Simulation summary

r2SCAN+rVV10 run on CoSiTe3 (R-3), no spin finished: heat of formation = -0.12 eV/atom
r²SCAN run on Ga3 In2 N5 (C2) finished: heat of formation = -0.39 eV/atom
r2SCAN+rVV10 run on InCr2BS6 (C2/m) finished: heat of formation = -0.78 eV/atom
r²SCAN run on Ir1 N3 O6 (R3̄) finished: heat of formation = -0.32 eV/atom
r2SCAN+rVV10 run on As5 Cd1 Cu1 Si3 (P2₁) finished: heat of formation = -0.12 eV/atom
r2SCAN+rVV10 run on Fe1 In1 Te2 (Fdd2) finished: heat of formation = -0.10 eV/atom
r²SCAN run on In1 O5 Ru1 Sr1 (P2₁2₁2₁) finished: heat of formation = -1.90 eV/atom
r²SCAN run on Al1 In1 Te3 (Cc) finished: heat of formation = -0.51 eV/atom
r2SCAN+rVV10 run on Te4 V1 Zr1 (P2₁/m) finished: heat of formation = -0.74 eV/atom
r2SCAN+rVV10 run on AlCrO4F (P212121) finished: heat of formation = -2.54 eV/atom
r2SCAN+U run on Cu2 Lu2 O5 (Pna2₁) finished: heat of formation = -2.53 eV/atom
r²SCAN run on Fe3N (P4mm) finished: heat of formation = 0.32 eV/atom